Calculated properties

## GaCrTaC (space group #187), neutral interstitial H atom, 32-atom simulation cell, with respect to the elemental phases
r2SCAN+rVV10 results
remark: doubtful: it includes the strain energy of another functional's geometry
ΔEf: 0.41 eV

## Rh3GeBi2 (010) surface (space group #36), slab thickness = 10.1 Å
r2SCAN+D3(BJ) results
work function: 4.56 eV

## Sr2OsH6 (space group Fm-3m)
PET-OMAD-S (machine-learned potential) results
volume per atom: 11.9 Å3/atom

## Zn2Be2TeS3 (space group #8)
DFT-PBEsol results
static k value: 8.9

## AlCu3Ag4 (11-20) surface (space group #160), slab thickness = 7.0 Å
hybrid DFT (HSE06) results
work function: 4.11 eV

## Al2InBN4 (space group #111), Ti substitutional on In, 1 in every 8 substituted
DFT (r2SCAN) results
remark: doubtful: the cells may differ in a second way, such as a distortion that only some of them made, so their differences needn't come from the stated change
theoretical largest energy gap near the Fermi level: 2.578 eV
theoretical gap between the highest occupied and lowest unoccupied levels: 0.000 eV

## PtSrBaSi (11-20) surface (space group #160), slab thickness = 8.5 Å
DFT-PBEsol results
surface energy per unit area: 0.68 J m-2

## TaNb3Co4 (space group Pm)
hybrid DFT (HSE06) results
remark: doubtful: it includes the strain energy of another functional's geometry
ΔE_mix vs. Cmcm TaCo and Cmcm NbCo: -0.491 meV/atom

## Fe2MoCr3 (space group #38)
SCAN+rVV10 results
remark: doubtful
density of electronic states g(E) within roughly 0.4 eV on either side of the Fermi level: 0.568 states/eV per atom
spin polarisation near the Fermi level: 9.58 %
highest spin moment of any atom: 2.416 μ_B

## Sc6Ge2PTe3 (010) surface (space group #12), slab thickness = 11.8 Å
DFT (LDA) results
density of electronic states g(E) within roughly 0.2 eV on either side of the Fermi level: 0.452 states/eV per atom

## Cr2SrRb2O8 (space group #166)
DFT (r2SCAN) results
remark: doubtful
directionally averaged hole effective mass (harmonic mean): 2.905 m_e

## SnPb3S4 (010) surface (space group #11), slab thickness = 10.3 Å
HSEsol results
CBM depth below vacuum: 3.54 eV